orthorhombic NbPb2BiO6 (Amm2)
functional: DFT-r2SCAN
crystallographic density Dx: 7.940 g/cc
nearest-neighbor distance averaged over all atoms: 2.068 Å
unit-cell parameter a: 8.044 Å
unit cell dimension b: 6.403 Å
lattice constant c: 6.596 Å
mean bond length between the Bi site and its 6 nearest neighbours: 2.339 Å

tetragonal HgMn4O5 (I4/m)
functional: DFT-PBEsol
crystallographic density Dx: 7.107 g/cc
nearest-neighbor distance averaged over all atoms: 2.049 Å
unit-cell parameter a: 7.371 Å
lattice constant c: 4.303 Å
mean bond length between the Mn site and its 6 nearest neighbours: 2.233 Å

tetragonal Pb3SnRb4Br12 (I4/m)
functional: DFT-HSE06
crystallographic density Dx: 4.294 g/cc
nearest-neighbor distance averaged over all atoms: 3.103 Å
unit-cell parameter a: 11.49 Å
lattice constant c: 11.95 Å
mean bond length between the Rb site and its 8 nearest neighbours: 3.836 Å

rhombohedral Ta4HfCN4 (R3m)
functional: DFT-PBEsol
crystallographic density Dx: 14.97 g/cc
nearest-neighbor distance averaged over all atoms: 2.192 Å
unit-cell parameter a: 3.130 Å
mean bond length between the Ta site and its 6 nearest neighbours: 2.204 Å

Y2TiAu6 (P6/mmm)
functional: DFT-PBEsol
crystallographic density Dx: 13.54 g/cc
nearest-neighbor distance averaged over all atoms: 2.797 Å
unit-cell parameter a: 8.063 Å
lattice constant c: 3.066 Å
mean bond length between the Au site and its 11 nearest neighbours: 2.978 Å

orthorhombic Fe3Mn (Pmma)
functional: DFT-PBEsol
crystallographic density Dx: 8.580 g/cc
nearest-neighbor distance averaged over all atoms: 2.385 Å
unit-cell parameter a: 3.923 Å
unit cell dimension b: 3.950 Å
lattice constant c: 5.556 Å

monoclinic GaHg2NaSe3S (Cm)
functional: DFT-r2SCAN
crystallographic density Dx: 5.829 g/cc
nearest-neighbor distance averaged over all atoms: 2.460 Å
unit-cell parameter a: 8.991 Å
unit cell dimension b: 8.854 Å
lattice constant c: 7.003 Å
conventional unit cell angle β: 128.8 deg

monoclinic Mo3Re2V2 (C2/m)
functional: DFT-r2SCAN
crystallographic density Dx: 12.29 g/cc
nearest-neighbor distance averaged over all atoms: 2.646 Å
unit-cell parameter a: 9.224 Å
unit cell dimension b: 4.388 Å
lattice constant c: 5.114 Å
conventional unit cell angle β: 95.53 deg